A Mg substitutional on In in AgZn3InS5 (space group P1, no. 1) (Wyckoff site 1a, x = 0.5, y = 0.74, z = 0.2) was studied in r²SCAN with HSE06 band edges (remark: further charges may be stable), where its trap level Et − Ev (-/0) equals 0.34 eV and its trap depth Ec − Et (-/0) equals 2.07 eV. Ba2Cu2CoO2S2(105) (space group I4/mmm, no. 139) (top layer half a layer of O, then Cu, from the bulk band edges) was studied in HSE06, where its electron affinity χ equals 1.8 eV. sodium lutetium sulfide(10-11) (space group R-3m, no. 166) (top layer half a layer of Na, then S) was studied in r2SCAN, where its surface energy γ equals 0.8 J m⁻². O on N's site next to Si on Al's site in wurtzite AlN (space group P63mc) was studied in HSE06 (remark: at or just beyond a band edge in HSE06), where its trap level Et − Ev (2-/-) equals 5.69 eV and its trap depth Ec − Et (2-/-) equals -0.10 eV. Mn5GaSe8(111) (space group F-43m, no. 216) (top layer Mn, then Ga and, on the other side, top layer Mn, then 3 Se) was studied in r2SCAN, where its averaged surface energy E_surf equals 0.68 J m⁻² and its isotropic part of the mean tensile surface stress equals 0.5 N/m. VTeS (space group R-3m) was studied in r²SCAN+rVV10, where its vertical distance between the top and bottom atoms of a layer equals 3.17 Å, its repeat distance per layer in the bulk equals 6.43 Å and its minimum interatomic separation between neighbouring layers equals 3.48 Å. A native In interstitial in In6TeO12 (space group R-3, no. 148) was studied in HSE06 (remark: further charges may be stable), where its trap level Et − Ev (2+/3+) equals 2.75 eV, its trap depth Ec − Et (2+/3+) equals 0.12 eV, its trap level Et − Ev (+/2+) equals 2.81 eV, its trap depth Ec − Et (+/2+) equals 0.06 eV, its trap level Et − Ev (0/+) equals 2.86 eV and its trap depth Ec − Et (0/+) equals 0.01 eV. CaNiSi2O6 clinopyroxene(110) (top layer O, then Ni, from the bulk band edges) was studied in HSE06, where its E_vac − E_VBM equals 8.1 eV. Within r2SCAN, a neutral O vacancy defect in tetragonal yttrium oxide fluoride (O-rich limit) is found to have a formation energy before geometry optimization of 7.11 eV and a ΔM_net of 0.0 Bohr magnetons. The (100) surface of CsCl-type LaIn (space group Pm-3m) (ending in La over In and, on the other side, ending in In over La) was studied in r2SCAN, where its averaged surface energy E_surf equals 1.11 J m⁻² and its isotropic part of the mean tensile surface stress equals 0.8 N/m. A Se vacancy defect in Mg2Al2Se5 (space group P-3m1, no. 164) (Wyckoff site 1a, (x, y, z) = (0, 0, 0), atomic chemical potentials minimizing the defect formation energy) was studied in r²SCAN+rVV10 with HSE06 band edges (remark: further charges may be stable), where its defect formation energy at mid-gap equals 0.86 eV. B20 cobalt monosilicide (space group P213, no. 198) was studied in r2SCAN, where its average volume per atom equals 11 Å³ per atom. A defect pair of a Be substitutional on Ga and an Al substitutional on Ga in alpha-gallium mononitride was studied in r2SCAN, where its lowest energy found relative to the nearest-neighbour configuration for defects 4.5 Å apart in charge state -1 equals -0.03 eV. Within HSE06, a native S interstitial in DyPS4 (space group I41/acd, no. 142) (remark: 4f levels left out) is found to have a trap level Et − Ev (0/2+) of 0.88 eV, a trap depth Ec − Et (0/2+) of 2.33 eV, a trap level Et − Ev (2-/0) of 2.51 eV and a trap depth Ec − Et (2-/0) of 0.70 eV. Within r2SCAN, the (10-11) surface of La2MnIr3 (space group R-3m) (ending in half a plane of Ir over La) is found to have a mean in-plane tensile surface stress of 2.7 N/m. Within HSE06, a N substitutional on O in YBO2Se (space group Cmc21, no. 36) (Wyckoff site 4a, x = 0, y = 0.03, z = 0.08) is found to have a trap level Et − Ev (-/0) of 0.12 eV and a trap depth Ec − Et (-/0) of 3.16 eV.